## InGaCuO4 (space group R3m)
HSE03 results
largest spin moment on one atom: 0.772 μB

## CdCl2-type NiCl2 (space group R-3m), sheet, 3-layer stack
LDA results
largest spin moment on one atom: 1.412 μB

## Li2MnO2 (space group P-3m1)
LAK results
largest spin moment on one atom: 4.501 μB

## ZnK4P2 (space group R-3m), silicon dopant on a phosphorus site, site fraction 1/8
PBEsol results
largest spin moment on one atom: 0.169 μB